Simulation summary

Crystal; Symmetry; Case; expt.; Method; Remark; Result
YNbAl4; F-43m; -; -; r²SCANh; -; average volume per atom 17.7 Å³/atom
PdNi₂In; P4/mmm; -; -; HSE03; "doubtful: it relaxed to a cell whose proportions differ from the given one's by over 8%; without LO-TO splitting"; highest Γ-point phonon frequency 210 cm⁻¹
NiMoO₃; R3̄; -; -; r²SCAN+rVV10; -; calculated band gap 0.00 eV
TaNi₅; P6̄2m; uniaxially strained by -4.5% along [0001]; -; optB86b-vdW; -; average volume per atom 11.4 Å³/atom
wurtzite ZnS; P6₃mc; uniaxially strained by -2.4% along [112̄0]; "unstrained ZnS (phase not stated): thermal conductivity 27 W/(m K) (polycrystal, CVD, multispectral grade); unstrained ZnS (sphalerite, F-43m): thermal conductivity 26.6 W/(m K); unstrained ZnS (wurtzite, P63mc): thermal conductivity 27 W/(m K) (in the basal plane)"; DFT-r2SCAN; -; "orientation-averaged phonon thermal conductivity at 300 K 37.42 W/m-K; lattice thermal conductivity κ_⊥ (normal to c) at 300 K 37.19 W/m-K; c-axis κ_lat at 300 K 37.87 W/m-K; directionally averaged lattice thermal conductivity at 300 K without isotope scattering 41.81 W/m-K"
NiPdZn2As2; P-4m2; +1.5% uniaxial strain along [100]; -; DFT (LDA); -; calculated band gap 0.00 eV
IrNiPb₄; P4/mmm; -; -; AM05; -; average volume per atom 23.3 Å³/atom
HfTiSi₂O₈; I4̄m2; using the HfSnSi₂O₈ cell parameters; -; DFT-HSE06; -; calculated minimum vertical band gap 4.195 eV